{"compound": "ZnInGaO4", "space_group": "R3m", "system": "Pb on In's site, ordered model, charge +1, no free-carrier scattering, 1e20 defects/cm³", "method": "PBEsol (partly with r2SCAN force constants) + T-matrix and Boltzmann transport", "remark": "the same calculation in r2SCAN missed its lab check on dopants that give free carriers; the defect's scattering is probably a little low; the real, disordered material conducts heat much less well", "mode-averaged phonon-defect scattering rate at 0.5 THz with only the interatomic force constants (IFCs) perturbed [ns⁻¹]": 0.0037, "mode-averaged phonon-defect scattering rate at 1 THz with only the interatomic force constants (IFCs) perturbed [ns⁻¹]": 0.050, "mode-averaged phonon-defect scattering rate at 1.5 THz with only the interatomic force constants (IFCs) perturbed [ns⁻¹]": 0.24, "mode-averaged phonon-defect scattering rate at 2 THz with only the interatomic force constants (IFCs) perturbed [ns⁻¹]": 0.68, "mode-averaged phonon-defect scattering rate at 3 THz with only the interatomic force constants (IFCs) perturbed [ns⁻¹]": 10, "mode-averaged phonon-defect scattering rate at 4 THz with only the interatomic force constants (IFCs) perturbed [ns⁻¹]": 21}
{"compound": "3C-silicon carbide", "system": "nitrogen interstitial defect, charge +1, 2 unpaired electrons, no free-carrier scattering, 1e20 defects/cm³", "method": "HSE06 (partly with r2SCAN force constants) + T-matrix and Boltzmann transport", "remark": "the same calculation in r2SCAN missed its lab check on dopants that give free carriers; the defect's scattering is probably a little low; leaves out scattering by the defect's spin or reorientation; from a small supercell, whose images affect the defect strongly", "mode-averaged phonon-defect scattering rate at 2 THz with only the interatomic force constants (IFCs) perturbed [ns⁻¹]": 0.24, "mode-averaged phonon-defect scattering rate at 3 THz with only the interatomic force constants (IFCs) perturbed [ns⁻¹]": 1.5, "mode-averaged phonon-defect scattering rate at 4 THz with only the interatomic force constants (IFCs) perturbed [ns⁻¹]": 7.0, "mode-averaged phonon-defect scattering rate at 6 THz with only the interatomic force constants (IFCs) perturbed [ns⁻¹]": 100, "mode-averaged phonon-defect scattering rate at 8 THz with only the interatomic force constants (IFCs) perturbed [ns⁻¹]": 89, "mode-averaged phonon-defect scattering rate at 12 THz with only the interatomic force constants (IFCs) perturbed [ns⁻¹]": 41}
{"compound": "sphalerite zinc selenide", "system": "hydrogen substituting for selenium, charge +1, H relaxed off the site, no free-carrier scattering, 1e20 defects/cm³", "method": "PBEsol (partly with r2SCAN force constants) + T-matrix and Boltzmann transport", "remark": "the same calculation in r2SCAN missed its lab check on dopants that give free carriers; the defect's scattering is probably a little low", "mode-averaged phonon-defect scattering rate at 0.5 THz with only the interatomic force constants (IFCs) perturbed [ns⁻¹]": 0.39, "mode-averaged phonon-defect scattering rate at 1 THz with only the interatomic force constants (IFCs) perturbed [ns⁻¹]": 18, "mode-averaged phonon-defect scattering rate at 1.5 THz with only the interatomic force constants (IFCs) perturbed [ns⁻¹]": 92, "mode-averaged phonon-defect scattering rate at 2 THz with only the interatomic force constants (IFCs) perturbed [ns⁻¹]": 64, "mode-averaged phonon-defect scattering rate at 3 THz with only the interatomic force constants (IFCs) perturbed [ns⁻¹]": 49}
{"compound": "AlSb (aluminum antimonide)", "space_group": "F-43m, no. 216", "system": "titanium substituting for aluminum, charge -1, 2 unpaired electrons, no free-carrier scattering, 1e20 defects/cm³", "method": "r2SCAN + T-matrix and Boltzmann transport", "remark": "this method missed its lab check on dopants that give free carriers; the defect's scattering is probably a little low; leaves out scattering by the defect's spin or reorientation", "mode-averaged phonon-defect scattering rate at 0.5 THz with only the interatomic force constants (IFCs) perturbed [ns⁻¹]": 0.082, "mode-averaged phonon-defect scattering rate at 1 THz with only the interatomic force constants (IFCs) perturbed [ns⁻¹]": 1.9, "mode-averaged phonon-defect scattering rate at 1.5 THz with only the interatomic force constants (IFCs) perturbed [ns⁻¹]": 29, "mode-averaged phonon-defect scattering rate at 2 THz with only the interatomic force constants (IFCs) perturbed [ns⁻¹]": 64, "mode-averaged phonon-defect scattering rate at 3 THz with only the interatomic force constants (IFCs) perturbed [ns⁻¹]": 34}